At the DFT-r2SCAN level, Ga₄Mg₄Rb₃NOF₂₄ in Cm shows a theoretical band-gap energy of 2.47 eV. At the r2SCAN+U level, K₂Cu₃Ni₂F₁₅ (potassium copper nickel fluoride) in R3̄m shows a cell volume per atom of 13.0 Å3/atom. According to DFT-HSE06, Sc₃BeC₂F₃ in P6₃mc has a theoretical smallest direct band-gap energy Eg,dir of 1.83 eV. At the r2SCAN+rVV10 level, Cu(C10H10N4)(NO3)2 in P-1 shows a formation energy of -0.15 eV atom⁻¹. According to DFT-HSE06, Ho2(SO4)3 in Pbcn (remark: 4f levels left out) has a theoretical smallest direct band-gap energy Eg,dir of 7.89 eV. According to DFT-r2SCAN, Sc₂B₃N₅ in P2₁ has an energy relative to the most stable decomposition products of 79 meV per atom. At the DFT-r2SCAN level, CaAs₂Se₄ in P4/mmm shows a magnetic moment of 0.00 Bohr magnetons per atom. At the the RPA on formation and cohesion (on r2SCAN's orbitals) level, YCoGe₂ (yttrium cobalt germanide) in Cmcm shows a cohesive energy E_coh from ACFDT-RPA of 4.70 eV atom⁻¹. According to r2SCAN+U, CrWF₆ (chromium tungsten fluoride) in P2₁/m has a density of 5.48 g/cm^3 and an energy relative to the most stable decomposition products of 17 meV per atom. At the r2SCAN+rVV10 level, NiSO₃·5H₂O in P1 shows a modulus of elasticity in shear of 16 GPa and an E of 41 GPa. According to DFT-r2SCAN, the Co-Ni-Cu-Be compound Co₂NiCuBe₃ in I4mm has a largest atomic magnetic moment of 1.69 Bohr magnetons, a volume magnetization μ0M of 0.59 T, a magnitude of the spin polarization at the Fermi level of 17 % and a min(E_non-FM) − EFM of 10 meV per magnetic atom. At the DFT-r2SCAN level, LaHfFe2 in P21/m (remark: the magnetic order is undecided) shows a magnetic moment of 0.00 Bohr magnetons per atom. According to DFT-r2SCAN, the Ba-Ni-Ir compound Ba₂Ni₃Ir₅ in P6/mmm has a formation energy of 0.04 eV atom⁻¹. When NiS2 (phase not stated) is measured, the ordered moment is 1.17 μB (for Ni, composite of 1.0 and 0.6 muB components, below weak-ferromagnetic transition, non-unique structure, neutron diffraction). According to DFT-r2SCAN, NiS2 in Pnnm has a largest atomic magnetic moment of 1.28 Bohr magnetons, a volume magnetization μ0M of 0.00 T and a min(E_non-FM) − EFM of -133 meV per magnetic atom. According to r2SCAN+U+rVV10, Cs₃MnI₆ (cesium manganese iodide) in P2₁/c (remark: the magnetic order is undecided) has a largest atomic magnetic moment of 4.62 Bohr magnetons, a volume magnetization μ0M of 0.10 T and a min(E_non-FM) − EFM of 0.0 meV per magnetic atom. At the DFT-r2SCAN level, the (011) face of NaRuO₃ (sodium ruthenium oxide) in Pnma (remark: perhaps lowered by a distortion) shows an E_surf of 1.12 J m⁻².